Calculated properties

gas-phase ion-pair formation e⁻ + ZnMe(OCH2CF3) → Zn(OCH2CF3)⁻ + CH3⁺ + e⁻
functional: r2SCAN-D4//ωB97X-D3(BJ)
remark: not checked against measurements
thermodynamic energy threshold E_thr at 0 K: 11.18 eV

the gas-phase dissociative ionization e⁻ + MoCp(CO)3 → MoCp(CO)2 + CO⁺ + 2 e⁻
functional: B2GP-PLYP-D3(BJ)//ωB97X-D3(BJ)
remark: not checked against measurements
thermodynamic energy threshold E_thr at 0 K: 16.22 eV

gas-phase ion-pair formation e⁻ + NMe2Pr → CH2NMe2⁺ + C2H5⁻ + e⁻, parent molecule: N,N-dimethylpropylamine
functional: CCSD(T)//ωB97X-D3(BJ)
remark: not checked against measurements
thermodynamic energy threshold E_thr at 0 K: 9.08 eV

gas-phase ion-pair formation e⁻ + AlF3(SMe2) → AlF3⁻ + Me2S⁺ + e⁻
functional: B2GP-PLYP-D3(BJ)//ωB97X-D3(BJ)
remark: not checked against measurements
thermodynamic energy threshold E_thr at 0 K: 8.90 eV

gas-phase dissociative electron attachment e⁻ + Si(OH)3(OMe) → Si(OH)3 + OCH3⁻
functional: PBE0-D3(BJ)//ωB97X-D3(BJ)
remark: not checked against measurements
thermodynamic energy threshold E_thr at 0 K: 3.62 eV

gas-phase dissociative electron attachment e⁻ + SnMeCl2 → SnMeCl + Cl⁻
functional: r2SCAN-D4//ωB97X-D3(BJ)
remark: not checked against measurements
thermodynamic energy threshold E_thr at 0 K: -0.86 eV

gas-phase dissociative ionization e⁻ + GaHEt → GaEt⁺ + H + 2 e⁻
functional: PBE0-D3(BJ)//ωB97X-D3(BJ)
remark: not checked against measurements
thermodynamic energy threshold E_thr at 0 K: 8.92 eV

gas-phase electron-impact dissociative ionization TaH2F + e⁻ → H⁺ + TaHF + 2e⁻
functional: PBE0-D3(BJ)//ωB97X-D3(BJ)
remark: not checked against measurements; a ground state's spin is unsure
thermodynamic energy threshold E_thr at 0 K: 16.84 eV

gas-phase dissociative ionization e⁻ + ZrPhCl3 → ZrPhCl2⁺ (rearranged) + Cl + 2 e⁻
functional: B2GP-PLYP-D3(BJ)//ωB97X-D3(BJ)
remark: not checked against measurements
thermodynamic energy threshold E_thr at 0 K: 11.78 eV

dissociative electron attachment to gas-phase SeHCl yielding SeCl⁻ + H
functional: PBE0-D3(BJ)//ωB97X-D3(BJ)
remark: not checked against measurements
thermodynamic energy threshold E_thr at 0 K: 0.58 eV

the gas-phase dissociative ionization e⁻ + SiCl2(SMe) → SiCl(SMe)⁺ + Cl + 2 e⁻
functional: PBE0-D3(BJ)//ωB97X-D3(BJ)
remark: not checked against measurements
thermodynamic energy threshold E_thr at 0 K: 11.59 eV

gas-phase DEA reaction RuOF + e⁻ → RuO + F⁻
functional: CCSD(T)//ωB97X-D3(BJ)
remark: not checked against measurements; some of this molecule's thresholds have a large triples correction; a ground state's spin is unsure
thermodynamic energy threshold E_thr at 0 K: 1.50 eV

gas-phase dissociative ionization e⁻ + SiMe2(NMe2)2 → SiMe(NMe2)2 + CH3⁺ + 2 e⁻
functional: CCSD(T)//ωB97X-D3(BJ)
remark: not checked against measurements
thermodynamic energy threshold E_thr at 0 K: 13.72 eV

gas-phase electron-impact dissociative ionization CoF(CO)2 + e⁻ → CO⁺ + CoF(CO) + 2e⁻
functional: r2SCAN-D4//ωB97X-D3(BJ)
remark: not checked against measurements
thermodynamic energy threshold E_thr at 0 K: 15.01 eV

gas-phase ion-pair formation e⁻ + allyl → CH2CHCH⁺ (rearranged) + H⁻ + e⁻, parent molecule: allyl radical
functional: ωB97M-V//ωB97X-D3(BJ)
remark: not checked against measurements
thermodynamic energy threshold E_thr at 0 K: 11.05 eV

the gas-phase dissociative ionization e⁻ + CH3CHF2 → CH3CHF⁺ + F + 2 e⁻, parent molecule: 1,1-difluoroethane
functional: CCSD(T)//ωB97X-D3(BJ)
thermodynamic energy threshold E_thr at 0 K: 13.06 eV